First-principles data

Formula & Space group & System & Functional & Result \\
\hline
CsBiHf2S6 & Pnma & - & hybrid DFT (HSE06) & calculated bandgap energy 1.94 eV \\
BiAgP$_2$S$_6$(100) surface & P2$_1$, No. 4 & slab: large & the study of adsorption in HSE06 (starting from r2SCAN+rVV10's structures) & CO adsorption energy (HSE06) -0.19 eV \\
Al$_2$GaNb(112) surface & I4/mmm, No. 139 & slab: large & RPBE & E$_{ads}$(H) from RPBE -0.32 eV; E$_{ads}$(N) from RPBE -0.62 eV; DFT-RPBE ΔΔE_ads(H − N) 0.30 eV \\
W$_2$HfN$_4$ & Pbcn, No. 60 & - & DFT (r2SCAN) & net magnetic moment μ 0.00 Bohr magnetons per atom \\
Zr$_2$ScNaN$_4$ & R-3m, No. 166 & neutral $\mathrm{V_{N}}$ center, nitrogen chemical potential at its upper limit & DFT (r2SCAN) & formation energy 3.72 eV \\
NbGeSb & P4/nmm, No. 129 & - & DFT (r2SCAN) & average volume per atom 19.1 Å³/atom \\
WTiHf$_3$C$_4$(20-3) surface & Cm, No. 8 & - & DFT (r2SCAN) & surface energy 1.95 J/m^2 \\
HfMgGd$_3$KO$_8$ & P-42$_1$m, No. 113 & - & DFT (r2SCAN) & average surface energy of the equilibrium crystal shape 0.60 J/m^2; proportion of the equilibrium particle surface occupied by the dominant facet type 67 %; flatness of the equilibrium crystal habit 4.36; elongation of the crystal's equilibrium form 1; sphericity Ψ of the equilibrium particle shape 0.63; E$_f$ of a 5 nm nanoparticle -3.268 eV atom⁻¹ \\
PbIrHo & P-62m, No. 189 & - & DFT (r2SCAN) & modulus of rigidity (G) 48 GPa; elastic modulus 127 GPa \\
Cu2Au7 & P-31m & - & DFT (r2SCAN) & E$_f$ 0.00 eV atom⁻¹ \\
Bi$_2$Ga$_6$Rh$_8$Ba & P4/nmm, No. 129 & - & DFT (r2SCAN) & average volume per atom 17.3 Å³/atom \\
Cu$_2$GeI$_4$ & P-3m1, No. 164 & $\mathrm{H_{i}}$ center & r2SCAN+rVV10, against HSE06's band edges & donor transition level below the conduction band minimum 1.67 eV; acceptor level above the VBM 0.89 eV; min(E$_T$ − E$_V$, E$_C$ − E$_T$) for the deepest defect level 0.89 eV; formation energy of H_i⁺ at the VBM 1.07 eV \\